Calculated properties

## gaseous InCl3(CO)⁻, doublet, anion of: carbonyltrichloroindium
ωB97X-D3(BJ) results
remark: the ion is at best metastable
ZPE: 0.241 eV
lowest harmonic vibrational frequency: 42 cm⁻¹
largest harmonic wavenumber: 1886 cm⁻¹

## gaseous GeMe2(NMe2)⁻, singlet, anion of: (dimethylamido)dimethylgermanium
ωB97X-D3(BJ) results
ZPE: 4.145 eV

## gaseous SiH2(nBu)⁺, singlet, cation of: butyldihydridosilicon
ωB97X-D3(BJ) results
ZPE: 3.826 eV

## gaseous SnHI3, name: hydridotriiodotin
ωB97X-D3(BJ) results
ZPE: 0.249 eV
lowest harmonic vibrational frequency: 54 cm⁻¹
largest harmonic wavenumber: 2011 cm⁻¹

## gaseous ZrCl(NH2)2⁻, singlet, anion of: diamidochlorozirconium
ωB97X-D3(BJ) results
ZPE: 1.292 eV
lowest harmonic vibrational frequency: 53 cm⁻¹
largest harmonic wavenumber: 3660 cm⁻¹

## gaseous Zr(OMe)3(SMe)⁺, doublet, cation of: (methanethiolato)trimethoxozirconium
ωB97X-D3(BJ) results
ZPE: 4.464 eV

## gaseous PI⁺, doublet, cation of: phosphorus monoiodide
ωB97X-D3(BJ) results
ZPE: 0.031 eV
vibrational frequency (harmonic): 503 cm⁻¹

## gaseous SnOBr2⁺, doublet, cation of: dibromooxotin
ωB97X-D3(BJ) results
ZPE: 0.100 eV

## gaseous Nb(vinyl)Cl4⁺, doublet, rearranged, cation of: tetrachloro(vinyl)niobium
ωB97X-D3(BJ) results
ZPE: 1.338 eV

## gaseous ZrMe2, name: dimethylzirconium
ωB97X-D3(BJ) results
remark: a ground state's spin is unsure
ZPE: 1.814 eV

## gaseous ReO2Cl3, name: trichlorodioxorhenium
ωB97X-D3(BJ) results
ZPE: 0.303 eV
lowest harmonic vibrational frequency: 46 cm⁻¹
largest harmonic wavenumber: 1111 cm⁻¹

## gaseous TaCl4(NEtMe)⁺, doublet, cation of: tetrachloro(ethylmethylamido)tantalum
ωB97X-D3(BJ) results
remark: the ion is at best metastable
ZPE: 3.141 eV

## gaseous BBr2I, name: dibromoiodoborane
ωB97X-D3(BJ) results
ZPE: 0.158 eV

## gaseous Si(GeH3)F3⁻, doublet, anion of: trifluoro(germyl)silane
ωB97X-D3(BJ) results
ZPE: 0.811 eV
lowest harmonic vibrational frequency: 106 cm⁻¹
largest harmonic wavenumber: 2031 cm⁻¹

## gaseous InMe2(O2CH), name: (formato)dimethylindium
ωB97X-D3(BJ) results
ZPE: 2.594 eV

## gaseous Se(NH2)2⁻, doublet, anion of: diamidoselenium
ωB97X-D3(BJ) results
remark: the ion is at best metastable
ZPE: 1.336 eV
lowest harmonic vibrational frequency: 166 cm⁻¹
largest harmonic wavenumber: 3564 cm⁻¹

## gaseous Ti(NMe2)(OH)3⁻, doublet, anion of: (dimethylamido)trihydroxotitanium
ωB97X-D3(BJ) results
ZPE: 3.219 eV

## gaseous Cu(acac)(N2)⁺, doublet, cation of: (acetylacetonato)(dinitrogen)copper
ωB97X-D3(BJ) results
ZPE: 3.228 eV

## gaseous InBr⁺, doublet, cation of: indium monobromide
ωB97X-D3(BJ) results
ZPE: 0.015 eV
vibrational frequency (harmonic): 239 cm⁻¹

## gaseous HfCp(NMe2), name: (cyclopentadienyl)(dimethylamido)hafnium
ωB97X-D3(BJ) results
ZPE: 4.510 eV

## gaseous AlHEt2⁻, doublet, anion of: diethylhydridoaluminium
ωB97X-D3(BJ) results
remark: the ion is at best metastable
ZPE: 3.650 eV

## gaseous InH3(CO), name: carbonyltrihydridoindium
ωB97X-D3(BJ) results
ZPE: 0.667 eV
lowest harmonic vibrational frequency: 111 cm⁻¹
largest harmonic wavenumber: 2283 cm⁻¹

## gaseous Ir(acac)2⁻, singlet, anion of: bis(acetylacetonato)iridium
ωB97X-D3(BJ) results
ZPE: 6.171 eV

## gaseous GaMe(NMe2)⁻, singlet, anion of: (dimethylamido)(methyl)gallium
ωB97X-D3(BJ) results
ZPE: 3.124 eV

## gaseous Al(NCO)⁺, doublet, cation of: (isocyanato)aluminium
ωB97X-D3(BJ) results
ZPE: 0.377 eV
lowest harmonic vibrational frequency: 77 cm⁻¹
largest harmonic wavenumber: 2408 cm⁻¹

## gaseous SiF3(NCO)⁺, doublet, cation of: trifluoro(isocyanato)silane
ωB97X-D3(BJ) results
ZPE: 0.588 eV
largest harmonic wavenumber: 1919 cm⁻¹

## gaseous Rh(N2), name: (dinitrogen)rhodium
ωB97X-D3(BJ) results
ZPE: 0.201 eV

## gaseous MgHCl⁺, doublet, cation of: chlorohydridomagnesium
ωB97X-D3(BJ) results
ZPE: 0.091 eV

## gaseous InBr3(PMe3), name: tribromo(trimethylphosphine)indium
ωB97X-D3(BJ) results
ZPE: 3.203 eV

## gaseous SbH2(vinyl), name: dihydrido(vinyl)antimony
ωB97X-D3(BJ) results
ZPE: 1.527 eV
lowest harmonic vibrational frequency: 113 cm⁻¹
largest harmonic wavenumber: 3218 cm⁻¹

## gaseous SnH3Br, name: bromotrihydridotin
ωB97X-D3(BJ) results
ZPE: 0.587 eV
lowest harmonic vibrational frequency: 274 cm⁻¹
largest harmonic wavenumber: 2018 cm⁻¹

## gaseous SnH2, name: tin dihydride
ωB97X-D3(BJ) results
ZPE: 0.271 eV